Q: What does HSE06 give for hexagonal zinc gallium oxide (Zn4Ga2O7) (space group P63/mmc, #194) (remark: with a line 95% as strong at 74 cm⁻¹)?
A: The position of the strongest Raman peak above 50 cm⁻¹ (HSE06) is 654 cm-1.

Task: estimate the HSE06 result for trigonal magnesium cadmium oxide (Mg2CdO3) (space group P-3m1, #164).
Answer: position of the strongest Raman peak above 50 cm⁻¹ (HSE06) 605 cm-1, HSE06-calculated scattering efficiency S of the strongest Raman band above 50 cm⁻¹ 85.5 10⁻⁹ per cm and steradian, total Raman dS/dΩ (HSE06, non-LO modes with ω > 50 cm⁻¹) 162.9 10⁻⁹ per cm and steradian, integrated intensity of the strongest Raman mode normalized to the total spectral area, calculated with HSE06 52 % and HSE06 maximum zone-center phonon frequency without the non-analytical term correction 605 cm-1